| compound | case | theory | remark | result |
|---|---|---|---|---|
| attack of HF$_{2}$⁻ in water that breaks the Si-Si bond (SiH$_{2}$-SiH$_{2}$) of cyclic SiH$_{2}$(SiH$_{2}$)$_{4}$ (an a-Si cluster model) | 3 additional explicit water molecules, 1 M etchant, associative mechanism | PBE0-D3(BJ)/SMD//B3LYP-D4 | this method missed its lab check; the change with temperature is unreliable; rough, as its top isn't a saddle | log10(k$_{Eyring}$/s⁻¹) per bond at 80 °C with 1 mol/L etchant -2.3 |
| Si-N bond breaking by aqueous N(CH$_{3}$)$_{4}$⁺/OH⁻ etchant in the Si nitride model cluster Si(OH)$_{3}$-NH$_{2}$ | associative mechanism, 3 additional explicit waters, preformed etchant complex at 1 mol/L | LC-ωPBE-D3(BJ)/SMD//B3LYP-D4 | this method missed its lab check; the change with temperature is unreliable; ωB97M-V's Si-N barriers are far below those from measured etch rates | log10 of the per-bond transition state theory rate in s⁻¹ at 80 °C with 1 M preformed etchant complex 4.9 |
| the aqueous cleavage of the Si-O bond of Si(OH)3-OH by two HF | 3 further explicit waters, etchant at 1 mol/L, its parts already together, associative path | PBE0-D3(BJ)/SMD//B3LYP-D4 | this method missed its lab check; the change with temperature is unreliable | log10 of the per-bond transition state theory rate in s⁻¹ at 80 °C with 1 M preformed etchant complex 2.6 |
| the aqueous cleavage of the Si-O bond of Si(OSiH3)2(SiH3)-OSiH3 (a cluster model of silicon's native oxide) by water | 3 further explicit waters, in pure water, associative path | r²SCAN-D4/SMD//B3LYP-D4 | this method missed its lab check; the change with temperature is unreliable | log10 of the pseudo-first-order Eyring rate constant per bond in s⁻¹ at 80 °C in pure water -1.0; log10 of the pseudo-first-order Eyring rate constant per bond in s⁻¹ at 160 °C in pure water -0.4 |